Calculated properties

Cu2InSn (space group Pmmn), (100) facet, 6.1 Å thick film by LDA (remark: doubtful) → density of states within about 0.2 eV of the Fermi level 0.372 states/eV per atom
ScHfIr2, film with its surfaces parallel to the (100) planes, ~9 Å thick ({110} of the parent cubic lattice), outermost Ir replaced by Cu by GGA-PBEsol (remark: doubtful) → density of states within about 0.2 eV of the Fermi level 0.912 states/eV per atom
MgZrNi2 (space group Amm2), (010) facet, 6.7 Å thick film by r2SCAN+rVV10 → density of states within about 0.2 eV of the Fermi level 0.879 states/eV per atom
TiNi2 (space group P6_3/mmc), (10-10) facet, 12.2 Å thick film by r²SCAN → density of states within about 0.2 eV of the Fermi level 1.264 states/eV per atom
ZrAuIn (space group P-62m), (10-10) facet, 6.2 Å thick film by r2SCAN+SOC → density of states within about 0.2 eV of the Fermi level 0.945 states/eV per atom
Ni7As2Te (space group I4/mmm) by r2SCAN+rVV10 → density of states within about 0.2 eV of the Fermi level 0.673 states/eV per atom
In2GaTe2Se (space group Imm2), (100) facet, 4.2 Å thick film by HSE (remark: doubtful) → density of states within about 0.2 eV of the Fermi level 0.354 states/eV per atom
Y2RuF2 (space group I4/mmm) by r²SCAN → density of states within about 0.2 eV of the Fermi level 0.196 states/eV per atom
Ta4Mo, film with its surfaces parallel to the (001) planes, ~8 Å thick ({100} of the parent cubic lattice), outermost Ta replaced by Zr by LDA (VWN) → density of states within about 0.2 eV of the Fermi level 1.086 states/eV per atom
CaZn2Al2 (space group P4/nmm), (110) facet, 6.2 Å thick film by LDA (remark: doubtful) → density of states within about 0.2 eV of the Fermi level 0.541 states/eV per atom
PdZnIn4 (space group P4/mmm) by r²SCAN → density of states within about 0.2 eV of the Fermi level 0.340 states/eV per atom
In4Bi (space group C2/m), (001) facet, 5.5 Å thick film by HSE (remark: doubtful) → density of states within about 0.2 eV of the Fermi level 0.360 states/eV per atom
Ta5Ru6Pt (space group Immm), (001) facet, 12.7 Å thick film by r2SCAN+SOC → density of states within about 0.2 eV of the Fermi level 0.620 states/eV per atom
Pu2Pd2In (space group P4/mbm), (100) facet, 3.7 Å thick film by GGA-PBEsol (remark: not the ground state) → density of states within about 0.2 eV of the Fermi level 4.372 states/eV per atom, spin polarisation near the Fermi level 86.49 %, largest spin moment on one atom 5.075 μB
Ti4InGa (space group C2/m), (110) surface, 11.4 Å film by HSE → density of states within about 0.2 eV of the Fermi level 0.548 states/eV per atom
TaCuGe (space group Pnma), (001) facet, 14.7 Å thick film by HSE12s+SOC → density of states within about 0.2 eV of the Fermi level 0.311 states/eV per atom
Ca4Pd2N (space group I4/mmm), (100) facet, 9.3 Å thick film by HSE03 (remark: doubtful: the k-mesh, or the interpolation on it, may be too coarse) → density of states within about 0.2 eV of the Fermi level 0.316 states/eV per atom
Hf4C3N (space group P4/mmm), (110) facet, 9.2 Å thick film by HSE → density of states within about 0.2 eV of the Fermi level 0.131 states/eV per atom
Zr4N5 (space group C2/m) by r²SCAN → density of states within about 0.2 eV of the Fermi level 0.214 states/eV per atom
Ti5Ni3 (space group P4/mmm), (110) facet, 10.5 Å thick film by LDA → density of states within about 0.2 eV of the Fermi level 1.287 states/eV per atom
YScIr (space group P-62m), (10-10) surface, 6.1 Å film by r²SCAN → density of states within about 0.2 eV of the Fermi level 1.102 states/eV per atom
Ca4AuZn (space group P4/mmm) by r²SCAN → density of states within about 0.2 eV of the Fermi level 0.754 states/eV per atom
TiIr, film with its surfaces parallel to the (010) planes, thickness ≈ 8 Å, indexed as {110} in the underlying tetragonal cell, Co substituted for the outermost Ir by MS-PBEl → density of states within about 0.2 eV of the Fermi level 1.062 states/eV per atom
CePd2In (space group P63/mmc), (10-10) surface, 4.0 Å film by GGA-PBEsol → density of states within about 0.2 eV of the Fermi level 3.002 states/eV per atom, spin polarisation near the Fermi level 73.70 %, largest spin moment on one atom 0.884 μB
Nb3WSe8 (space group Cm), nanosheet, number of layers: 1 by vdW-DF2 → density of states within about 0.2 eV of the Fermi level 0.584 states/eV per atom
Cs2TlMnCl6 (space group Fm-3m) by HSE → density of states within about 0.2 eV of the Fermi level 0.139 states/eV per atom, spin polarisation near the Fermi level 99.97 %, largest spin moment on one atom 4.253 μB
TaRh3 (space group P6_3/mmc), (10-10) facet, 9.5 Å thick film by HSE (remark: doubtful) → density of states within about 0.2 eV of the Fermi level 0.556 states/eV per atom
Ta6Nb5 (space group C2/m), (100) surface, 11.7 Å film by HSE → density of states within about 0.2 eV of the Fermi level 0.973 states/eV per atom
CoGe2, film with its surfaces parallel to the (100) planes, t ≈ 7 Å, outermost Co atoms replaced with Pt by HSE → density of states within about 0.2 eV of the Fermi level 0.369 states/eV per atom
Mn3Ga2Al2, (100) film, about 8 Å thick (on the ordered crystal's own axes), with In for the outermost Al by r²SCAN → density of states within about 0.2 eV of the Fermi level 0.529 states/eV per atom, spin polarisation near the Fermi level -24.09 %, largest spin moment on one atom 3.622 μB
BaRh2Zn2 (space group I4/mmm) by LDA → density of states within about 0.2 eV of the Fermi level 0.433 states/eV per atom
Co2NiCu2 (space group I4mm), (110) facet, 3.5 Å thick film by GGA-PBEsol → density of states within about 0.2 eV of the Fermi level 1.065 states/eV per atom, spin polarisation near the Fermi level -62.34 %, largest spin moment on one atom 1.845 μB